compound; symmetry; system; method; remark; result
SrTiF5 (strontium titanium fluoride); C2/c, #15; -; HSE06; -; "Γ-point frequency of the computational cell's topmost phonon branch 575.2 cm⁻¹; largest local magnetic moment (spin contribution) 0.764 μ_B"
ordered Mg0.75Cd1.25C; P-43m, #215; -; HSE06; -; Γ-point frequency of the computational cell's topmost phonon branch 486.4 cm⁻¹
Lu2Ga2SiGe3O14; C2/m, #12; -; r2SCAN; -; Γ-point frequency of the computational cell's topmost phonon branch 893.5 cm⁻¹
In2GaAlAs3P; Cm, #8; -; r2SCAN; -; "Γ-point frequency of the computational cell's topmost phonon branch 352.3 cm⁻¹; alloy formation enthalpy from the Cm parent compounds In2GaAlAs4 and In2GaAlP4 4.736 meV atom⁻¹"
Ta-Ni compound TaNi2; Cmmm, #65; -; MACE-MPA-0 (machine-learned potential); -; Γ-point frequency of the computational cell's topmost phonon branch 223.5 cm⁻¹
SbAsOS2; Cmc21; -; rVV10; -; Γ-point frequency of the computational cell's topmost phonon branch 660.5 cm⁻¹
L12 triiron aluminide; -; -; MACE-MPA-0 (machine-learned potential); -; Γ-point frequency of the computational cell's topmost phonon branch 326.2 cm⁻¹
CsLiZnO2; I-4m2; -; r2SCAN; -; Γ-point frequency of the computational cell's topmost phonon branch 555.7 cm⁻¹
CuAl; P2/m; -; PBEsol; doubtful: the cells may differ in a second way, such as a distortion that only some of them made, so their differences needn't come from the stated change; Γ-point frequency of the computational cell's topmost phonon branch 348.1 cm⁻¹
In3Ga5Sb8; I-4m2; -; r2SCAN; -; "Γ-point frequency of the computational cell's topmost phonon branch 206.2 cm⁻¹; alloy formation enthalpy from the F-43m parent compounds InSb and GaSb 20.51 meV atom⁻¹"
RuPd2Al3; P4/mmm; -; MACE-MPA-0 (machine-learned potential); -; Γ-point frequency of the computational cell's topmost phonon branch 336.7 cm⁻¹
ordered Sc2In0.5Ga0.5; Amm2, #38; -; PET-MAD-S 1.6 (machine-learned potential); -; Γ-point frequency of the computational cell's topmost phonon branch 251.1 cm⁻¹
zinc-blende cadmium(II) selenide; -; -; r2SCAN; -; Γ-point frequency of the computational cell's topmost phonon branch 162.8 cm⁻¹
ordered Sr0.75Ca0.25S; Pm-3m, #221; -; PBEsol; -; "Γ-point frequency of the computational cell's topmost phonon branch 232.1 cm⁻¹; ν_VRH 0.232; polycrystalline longitudinal elastic wave velocity vl 5.430 km s⁻¹; S-wave velocity of the polycrystalline material 3.208 km s⁻¹; Debye temperature from elastic wave velocities 359.0 K"
Li3LuAs2 (lithium lutetium arsenide); C2/m, #12; -; PET-MAD-S 1.6+D3(BJ) (machine-learned potential); -; Γ-point frequency of the computational cell's topmost phonon branch 497.2 cm⁻¹
mercury(II) sulfide; C2, #5; -; rVV10; -; Γ-point frequency of the computational cell's topmost phonon branch 323.6 cm⁻¹
MgInIBrCl; Pmmm, #47; -; HSE06; -; Γ-point frequency of the computational cell's topmost phonon branch 313.9 cm⁻¹
MgK2ZnH4F2; I4/mmm, #139; -; HSE06; -; Γ-point frequency of the computational cell's topmost phonon branch 1487 cm⁻¹
CsRb5Au4I2 (cesium rubidium gold iodide); C2, #5; -; HSE06; -; "Γ-point frequency of the computational cell's topmost phonon branch 80.76 cm⁻¹; alloy formation enthalpy from the Immm parent compounds Cs3Au2I and Rb3Au2I 1.481 meV atom⁻¹"
YAlIn2F8 (yttrium aluminum indium fluoride); P-1, #2; -; r2SCAN; -; Γ-point frequency of the computational cell's topmost phonon branch 592.7 cm⁻¹
Sr-Y-Pt-Zn compound SrYPt2Zn; F222, #22; -; PET-MAD-S 1.6 (machine-learned potential); -; Γ-point frequency of the computational cell's topmost phonon branch 210.7 cm⁻¹
CaMgTe2; P-4m2; -; PBEsol; -; Γ-point frequency of the computational cell's topmost phonon branch 251.4 cm⁻¹
KScTe2 (potassium scandium telluride); R-3m, #166; -; PBEsol; -; Γ-point frequency of the computational cell's topmost phonon branch 237.8 cm⁻¹
Rh-Co compound Rh5Co; P4/mmm, #123; 1.5 GPa; PET-OMat-S (machine-learned potential); -; Γ-point frequency of the computational cell's topmost phonon branch 243.8 cm⁻¹
BeCd3Se4 (beryllium cadmium selenide); P-43m, #215; -; PBEsol; -; Γ-point frequency of the computational cell's topmost phonon branch 431.7 cm⁻¹
ordered Zn0.25Cd0.75Sb2; P1, #1; -; PBEsol; -; "Γ-point frequency of the computational cell's topmost phonon branch 195.2 cm⁻¹; alloy formation enthalpy from the Pna21 parent compounds ZnSb2 and CdSb2 4.661 meV atom⁻¹"
K4H4Te3S; P1; -; PET-MAD-S 1.6+D3(BJ) (machine-learned potential); -; Γ-point frequency of the computational cell's topmost phonon branch 4295 cm⁻¹
Cs2RbKCl4 (cesium rubidium potassium chloride); P2/m, #10; -; r2SCAN; -; Γ-point frequency of the computational cell's topmost phonon branch 145.9 cm⁻¹
InAl3As4; I-42m; -; r2SCAN; -; Γ-point frequency of the computational cell's topmost phonon branch 373.1 cm⁻¹
ordered Mo0.75W0.25O3; Cm, #8; -; PBE0; -; Γ-point frequency of the computational cell's topmost phonon branch 1062 cm⁻¹
Sr2CaIn2As4 (strontium calcium indium arsenide); C2/m, #12; -; CAM-B3LYP; -; Γ-point frequency of the computational cell's topmost phonon branch 233.3 cm⁻¹
chalcopyrite MgSnAs2; I-42d; -; PBEsol; -; Γ-point frequency of the computational cell's topmost phonon branch 283.2 cm⁻¹